First-principles data

KNaPtSiTe4 [I4/mcm] by r2SCAN+rVV10 => formation enthalpy -0.62 eV atom⁻¹
Pb<sub>7</sub>PtAl<sub>16</sub>Se<sub>16</sub>S<sub>16</sub> [No. 5] by HSEsol => volume 23.9 A^3/atom